gas-phase reaction SnEt2 → SnHEt + C2H4; transition-state theory on ωB97M(2)//PBE0-D3(BJ) (remark: not checked against measurements; the saddle lies below the separated products); log10 of the high-pressure rate constant in s⁻¹ (200 °C): 3.2; log10 of the high-pressure rate constant in s⁻¹ (300 °C): 5.0; log10 of the high-pressure rate constant in s⁻¹ (400 °C): 6.3
gas-phase reaction W(OMe)5 → WH(OMe)4 + HCHO; transition-state theory on r²SCAN-D4//PBE0-D3(BJ) (remark: not checked against measurements; the saddle lies below the separated products; the functionals disagree widely); log10 of the high-pressure rate constant in s⁻¹ (200 °C): -4.3; log10 of the high-pressure rate constant in s⁻¹ (300 °C): -1.3; log10 of the high-pressure rate constant in s⁻¹ (400 °C): 0.8
gas-phase reaction Pt(MeCp)HMe2 → Pt(MeCp)Me + CH4; transition-state theory on r²SCAN-D4//PBE0-D3(BJ) (remark: not checked against measurements; the saddle lies below the separated products; a ground state's spin is unsure); log10 of the high-pressure rate constant in s⁻¹ (200 °C): 4.6; log10 of the high-pressure rate constant in s⁻¹ (300 °C): 6.2; log10 of the high-pressure rate constant in s⁻¹ (400 °C): 7.3
gas-phase reaction Hf(OiPr)4 → HfH(OiPr)3 + Me2CO; transition-state theory on PBE0-D3(BJ) (remark: not checked against measurements; the saddle lies below the separated products); log10 of the high-pressure rate constant in s⁻¹ (200 °C): -8.2; log10 of the high-pressure rate constant in s⁻¹ (300 °C): -4.5; log10 of the high-pressure rate constant in s⁻¹ (400 °C): -1.9
gas-phase reaction Nb(NtBu)(OtBu)3 → Nb(NtBu)(OH)(OtBu)2 + Me2C=CH2; transition-state theory on ωB97M(2)//PBE0-D3(BJ) (remark: not checked against measurements); log10 of the high-pressure rate constant in s⁻¹ (200 °C): -13.1; log10 of the high-pressure rate constant in s⁻¹ (300 °C): -8.3; log10 of the high-pressure rate constant in s⁻¹ (400 °C): -4.9
gas-phase reaction Al(vinyl)Cl2 → AlHCl2 + C2H2; transition-state theory on r²SCAN-D4//PBE0-D3(BJ) (remark: not checked against measurements; the saddle lies below the separated products); log10 of the high-pressure rate constant in s⁻¹ (200 °C): -9.1; log10 of the high-pressure rate constant in s⁻¹ (300 °C): -5.1; log10 of the high-pressure rate constant in s⁻¹ (400 °C): -2.3
gas-phase reaction SiMe2(NMe2)2 → SiHMe2(NMe2) + MeN=CH2; transition-state theory on ωB97M(2)//PBE0-D3(BJ) (remark: not checked against measurements); log10 of the high-pressure rate constant in s⁻¹ (200 °C): -23.9; log10 of the high-pressure rate constant in s⁻¹ (300 °C): -17.4; log10 of the high-pressure rate constant in s⁻¹ (400 °C): -12.9
gas-phase reaction SiH3(SH) → SiH2 + H2S; transition-state theory on CCSD(T)//PBE0-D3(BJ) (remark: not checked against measurements; the saddle lies below the separated products); log10 of the high-pressure rate constant in s⁻¹ (200 °C): -15.7; log10 of the high-pressure rate constant in s⁻¹ (300 °C): -10.5; log10 of the high-pressure rate constant in s⁻¹ (400 °C): -6.9